## CoNiCu2 (R-3m)
TM results
net magnetic moment μ: 0.48 μ_B/atom

## (3 1 1)-oriented L12 CrPt3 surface (Pm-3m), 7.0 Å film
r2SCAN results
net magnetic moment μ: 0.79 μ_B/atom

## Fe4CoPd2Cu (P4/mmm)
N12 results
net magnetic moment μ: 1.55 μ_B/atom

## EuSeS (Cm)
r2SCAN results
net magnetic moment μ: 2.00 μ_B/atom

## Hf4VS8Se2 (Cm), two-dimensional crystal, 1 layer
HSE06+D3(BJ) results
net magnetic moment μ: 0.07 μ_B/atom

## Co2TiSnO6 (R3)
r2SCAN results
net magnetic moment μ: 0.60 μ_B/atom

## MgCdCoAs2O8 (P1)
TASK results
net magnetic moment μ: 0.23 μ_B/atom

## GdPd2GaSi2 (Cmmm)
r2SCAN results
net magnetic moment μ: 1.18 μ_B/atom

## Sc2MnRh3 (Cmmm)
HSEsol results
net magnetic moment μ: 0.77 μ_B/atom

## DyAl (Pm-3m)
PBEsol+U results
net magnetic moment μ: 2.44 μ_B/atom

## (0 1 0)-oriented Rb2TiF5 surface (Immm), 6.3 Å film
r2SCAN results
net magnetic moment μ: 0.12 μ_B/atom

## LaRuZn, (10-10) film, about 12 Å thick (on the ordered crystal's own axes), with Nd for the outermost La
r2SCAN results
net magnetic moment μ: 0.36 μ_B/atom

## Heusler MnFe2Al (Fm-3m), (110) surface, 6.0 Å film
r²SCAN+rVV10 results
remark: not the ground state
net magnetic moment μ: 1.93 μ_B/atom

## (0001)-oriented NbCo2Ni surface (R-3m), 6.2 Å film
PBEsol+SOC results
net magnetic moment μ: 0.33 μ_B/atom

## CoPtAl6 (Cm)
r2SCAN results
net magnetic moment μ: 0.18 μ_B/atom

## Ir3Co4 (Imm2)
BEEF-vdW results
remark: not the ground state
net magnetic moment μ: 0.81 μ_B/atom